Simulation summary

With harmonic transition-state theory on rev-vdW-DF2, we obtain for the reaction HCOOH* → CHOH* + O* on Rh(100) (remark: this method missed its lab check on barriers) a log10 of the forward rate coefficient in s⁻¹ at 200 °C of 3.1, a log10 of the forward rate coefficient in s⁻¹ at 300 °C of 4.6, a log10 of the forward rate coefficient in s⁻¹ at 400 °C of 5.7, a common logarithm of the rate constant of the back reaction in s⁻¹ per site, at 300 °C and unit coverages of 4.6 and a base-10 logarithm of the reactive sticking coefficient at 300 °C of -4.9.